DFT results

| Formula | Symmetry | Theory | Result |
|---|---|---|---|
| orthorhombic Mn$_{3}$Rh$_{4}$Cu | Pmmm | DFT-r2SCAN | mean Bader charge (Mn) 0.83 e; mean Bader charge (Rh) -0.66 e; mean Bader charge (Cu) 0.15 e |
| Hf6Ru7Ga16 | Fm-3m | DFT-r2SCAN | mean Bader charge (Hf) 1.51 e; mean Bader charge (Ru) -1.12 e; mean Bader charge (Ga) -0.07 e |
| hexagonal Ba$_{3}$WN$_{3}$ | P6$_{3}$/m | r²SCAN+rVV10 | mean Bader charge (Ba) 1.26 e; mean Bader charge (W) 1.33 e; mean Bader charge (N) -1.64 e |
| monoclinic Pd$_{4}$Zn$_{3}$Al$_{2}$ | C2/m | DFT-r2SCAN | mean Bader charge (Pd) -1.10 e; mean Bader charge (Zn) 0.29 e; mean Bader charge (Al) 1.76 e |
| cubic MnNi$_{2}$Zn | Fm$\bar{3}$m | DFT-r2SCAN | mean Bader charge (Mn) 0.62 e; mean Bader charge (Ni) -0.39 e; mean Bader charge (Zn) 0.16 e |
| orthorhombic MgPtSe$_{2}$ | Immm | r²SCAN+rVV10 | mean Bader charge (Mg) 1.66 e; mean Bader charge (Pt) -0.55 e; mean Bader charge (Se) -0.56 e |
| rhombohedral CsRb$_{2}$Mn$_{3}$Cl$_{9}$ | R$\bar{3}$m | r²SCAN+U+rVV10 | mean Bader charge (Cs) 0.88 e; mean Bader charge (Rb) 0.89 e; mean Bader charge (Mn) 1.44 e; mean Bader charge (Cl) -0.78 e |
| cubic WFeGe | F$\bar{4}$3m | DFT-r2SCAN | mean Bader charge (W) 0.77 e; mean Bader charge (Fe) -0.53 e; mean Bader charge (Ge) -0.24 e |
| tetragonal KPdPS$_{4}$ | P4$_{2}$/mnm | r²SCAN+rVV10 | mean Bader charge (K) 0.85 e; mean Bader charge (Pd) 0.40 e; mean Bader charge (P) 1.59 e; mean Bader charge (S) -0.71 e |
| tetragonal Zr$_{2}$Pd$_{2}$CuAgIn$_{2}$ | P$\bar{4}$m2 | DFT-r2SCAN | mean Bader charge (Zr) 1.59 e; mean Bader charge (Pd) -1.14 e; mean Bader charge (Cu) -0.55 e; mean Bader charge (Ag) -0.63 e; mean Bader charge (In) 0.14 e |
| hexagonal Pu$_{3}$Br$_{3}$F$_{5}$ | P$\bar{6}$2m | r²SCAN+U | mean Bader charge (Pu) 2.06 e; mean Bader charge (Br) -0.71 e; mean Bader charge (F) -0.81 e |
| rhombohedral YRh$_{3}$Si$_{7}$ | R$\bar{3}$c | DFT-r2SCAN | mean Bader charge (Y) 1.79 e; mean Bader charge (Rh) -1.25 e; mean Bader charge (Si) 0.28 e |
| triclinic La$_{3}$IrAg | P$\bar{1}$ | DFT-r2SCAN | mean Bader charge (La) 1.12 e; mean Bader charge (Ir) -2.00 e; mean Bader charge (Ag) -1.37 e |
| monoclinic Ra$_{2}$Ag$_{5}$CmS$_{6}$ | C2/m | DFT-r2SCAN | mean Bader charge (Ag) 0.33 e; mean Bader charge (Ra) 1.52 e; mean Bader charge (Cm) 1.85 e; mean Bader charge (S) -1.09 e |
| rhombohedral Sc$_{2}$GeP | R$\bar{3}$m | DFT-r2SCAN | mean Bader charge (Sc) 1.62 e; mean Bader charge (Ge) -1.46 e; mean Bader charge (P) -1.78 e |
| triclinic C$_{28}$H$_{22}$N$_{8}$O$_{6}$ | P$\bar{1}$ | r²SCAN+rVV10 | mean Bader charge (C) 0.44 e; mean Bader charge (H) 0.14 e; mean Bader charge (O) -1.22 e; mean Bader charge (N) -1.03 e |